compound & space group & functional & result \\
\hline
InSrKBr$_6$ & #163 & r2SCAN+rVV10 & cell volume per atom 36 Å³ per atom \\
Ba6Pt2P & C2/m & r2SCAN+rVV10 & N(E$_F$) 0.45 per eV per atom \\
Mo$_4$WV$_4$ & #139 & r2SCAN meta-GGA & N(E$_F$) 0.67 per eV per atom \\
TaRbTeO$_6$ & #163 & r2SCAN meta-GGA & density-of-states mass of conduction electrons 1.7 m₀; conduction band effective density of states N$_c$ at 300 K 5.5e+19 per cm³; energy separation between the two lowest conduction bands 0.00 eV; effective mass of a hole (m*$_h$) 7.5 m₀; m$_{dh}$* 9.9 m₀; 300 K effective density of valence-band states N$_V$ 7.8e+20 per cm³ \\
GaCo$_2$Ca$_2$ & #71 & r2SCAN meta-GGA & nearest-neighbour Co–Co distance 2.36 Å; Co–Ga nearest-neighbor distance 2.48 Å; Ca–Co nearest-neighbor distance 3.00 Å \\
VZnMg$_{30}$O$_{32}$ & #123 & r2SCAN+U & magnetization 0.059 T \\
Mn$_5$CdCl$_{12}$ & #12 & r2SCAN+U+rVV10 & cell volume per atom 23 Å³ per atom \\
C$_{24}$H$_{12}$Cl$_4$N$_4$O$_2$S$_8$ & #2 & r2SCAN+rVV10 & 2p orbital population per N atom (occupied states) 3.5; centroid of the occupied N 2p PDOS (E$_F$ = 0) -5.90 eV; 3p orbital population per S atom (occupied states) 3.7; centroid of the occupied S 3p PDOS (E$_F$ = 0) -5.31 eV; 3p orbital population per Cl atom (occupied states) 5.0; centroid of the occupied Cl 3p PDOS (E$_F$ = 0) -4.99 eV \\